Simulation summary

| crystal | space group | method | ordering energy ΔE_ord (CE trained on ML potential energies) [meV atom⁻¹] |
|---|---|---|---|
| Fe5Co3 | Im-3m, #229 | PET-OMATPES, in a cluster expansion on structures that the potential relaxed and DFT didn't | 66 |